First-principles data

[rev-vdW-DF2] TaWS₄ (P6̄m2): E_f = -1.07 eV atom⁻¹
[DFT-PBEsol] ordered CsI₀.₅Br₀.₅ (Pmmm), 3/3 superlattice: crystallographic density D_x = 4.639 g/cm^3, mean NN distance = 3.722 Å, unit-cell edge length a = 4.389 Å, lattice parameter b = 6.244 Å, c = 18.52 Å, avg. distance from I to its 8 NNs = 3.856 Å
[r2SCAN+D3(BJ)] SnTe₂, 2D sheet, bilayer, 0° twist, Te atop Te (remark: doubtful): mean density of states in a window of roughly ±0.2 eV centred on E_F = 0.369 states/eV per atom
[DFT (LDA)] MoTe2, sheet, two layers, turned 180°, Te over a hollow: ionization potential = 5.16 eV